With PBEsol, we obtain for the Au_Ge defect in Heusler FeCo2Ge (1 of 8 replaced) a density of states within about 0.4 eV of the Fermi level of 0.972 states/eV per atom, a spin polarisation near the Fermi level of -59.03 %, a net spin moment of the cell of 43.05 μB and a largest spin moment on one atom of 2.858 μB.